Calculated properties

At the transition-state theory on rev-vdW-DF2//r2SCAN+rVV10 (no better than guessing on published processes) level, the initial uptake of tricarbonyl(cycloheptatriene)molybdenum after the inhibitor butylphosphonic acid (100 Pa; a full layer wherever it stays) on bare molybdenum(110) versus amorphous SiO2, OH coverage 4.1 nm⁻² (precursor at 10 Pa) (remark: this method missed its lab check on sticking probabilities; first steps on ideal surfaces, not a film's selectivity; one patch of a glass that a learned potential made; the slab has a lower form; this approach missed its lab check on selectivity; uptake on Mo(110) is rough; uptake on SiO2 is rough) shows a log10(R_Mo(110)/R_SiO2) for uptake at 150 °C of -52.3 and a log10(R_Mo(110)/R_SiO2) for uptake at 250 °C of -43.1.
According to ωB97X-D3(BJ), gaseous S2Cl2⁺ (doublet, cation of: disulfur dichloride) has a S-Cl bond distance of 1.960 Å and a S–S interatomic distance of 1.996 Å.
At the RPBE on r2SCAN geometries level, Ta on W's site in W2N (I41/amd) (remark: not checked against measurements; the host's order may not be its lowest) shows a defect formation energy of dissolved Ta, chemical potentials fixed by bulk Ta and bulk W of -1.42 eV.
According to r2SCAN on r2SCAN+rVV10 geometries, a slab model of the tetragonal ZrO2 (112) surface (P42/nmc, free-standing, 8 cation layers) (indexed on a 3.6 × 3.6 × 5.2 Å cell, with 1 × (O replaced by 2 F) on each face per 37 Å² cell) (remark: not checked against measurements) has a ΔE_bulk of the parent phase relative to the m-phase (P21/c) of 79.8 meV per cation.
At the r2SCAN + Landauer transport level, the Σ29 (730)[001] symmetric tilt grain boundary in fcc Cu (remark: this method missed its lab check) shows an areal resistance of 0.150 fΩ m², a mean probability of electron backscattering at the interface of 14.7 % and a conductance per area from the Landauer formula of 0.9830 ×10¹⁵ S/m².
At the HSE06 on r2SCAN geometries level, a Ga atom (bonded to 4 O; 3.67 Å from the defect) at an O vacancy (charge 0; the missing O was bonded to 1 In, 1 Ga and 1 Zn; nearest metals Zn at 1.7 Å, In at 1.8 Å, Ga at 2.4 Å, Zn at 2.9 Å and In at 3.2 Å) in amorphous In-Ga-Zn oxide (In:Ga:Zn = 2:1:2) (remark: such values missed their lab check; a learned potential made the glass) shows a ⁷¹Ga quadrupolar coupling constant C_Q of 18.7 MHz.
According to r2SCAN, S substituting for Al at the metastable form of the coincidence interface of Al-terminated θ-CuAl2(001) with Ta-terminated WC-type TaN(0001) (substituting on the most compressed Al site, one solute atom per 1.08 nm², matched at 3:15 surface cells, rotated by 15°, TaN strained by 0.1% and -3.7%) (remark: not checked against measurements; an idealized interface, with no sites tried inside the TaN; the clean interface may be only metastable) has a segregation energy E_seg (zero: solute substituting in bulk CuAl2, negative: bound) of -0.67 eV.
At the rev-vdW-DF2//r2SCAN+rVV10 level, the reaction Zn* + 2 F* + 2 CO(g) → Zn vacancy + ZnF2(CO)2(g) at a top Zn atom (originally bonded to 4 F and 1 O) on fluorinated w-ZnO(10-10) (11.9 F/nm²) (1.34 nm² cell) (remark: not checked against measurements; the surface is metastable, as it has a lower form) shows an overall energy of reaction per atom etched of 1.83 eV.